Crystal  Space group  Case  Theory  Remark  Calculated E_gap [eV]
La4Li4SiGe3  C2  in the unit cell of La4Zn4SiGe3  GGA-PBEsol  -  0.00
Rh3PtCu4  P2/m  -  OFR2  -  0.00
MnPdSeS3  Cm  +0.8% uniaxial deformation along [010]  SCAN+rVV10  -  0.00
Ni6CoSi7  P4/mmm  -1.5% biaxial strain in the (100) plane  HSE  -  0.00
DyHO2  P2_1/m  -  HSE  doubtful  5.11
Rb2SCl4Br2  I4/mmm  -  RS-DDH  -  3.32
MnTi2Se4  C2/m  uud spin arrangement  GGA-PBEsol  -  0.00
CdSn3S4  R-3m  in the unit cell of CdSn3Se4  HSE  -  0.61
Sc2Rh4GaAl  P4/mmm  -  r²SCAN  -  0.00
SrCaTiO4  Cmcm  in the unit cell of SrCaGeO4  EV93  -  2.25
Co3Pt5  Pmm2  -  PBEsol+DMFT  -  0.00
Bi3SbSeTe5  R3m  at 2 GPa  TPSSh  -  0.58
InPbGaF6  P312  in the unit cell of InCdGaF6  SOGGA11-X  -  5.31
AsRhF6  R-3  -  HSE  -  3.32
Sn5SSe3Te  I4mm  -  r²SCAN  -  0.17
C6H4N2O  P21/c  at 0.5 GPa  B1WC  -  3.56